Calculations on Sr- and Nb-codoped o-HfO₂ (Pca2₁), Sr at 6.25% and Nb at 12.5% of the cation sublattice (stress-free, one quasi-random Hf26Nb4Sr2O64 cell, single domain, axis 1 the long one and 3 along the polarization as counted from fluorite) with hybrid DFT (HSE06) (remark: not checked against measurements) yield a d33 piezoelectric coefficient of -0.9 pm/V, a d31 piezoelectric coefficient of -10.4 pm/V, a d32 piezoelectric coefficient of -2.3 pm/V, a d15 piezoelectric coefficient of -5.4 pm/V, a d24 piezoelectric coefficient of 8.1 pm/V and a film piezoelectric modulus d33,f under substrate clamping, along c of -3.62 pm/V.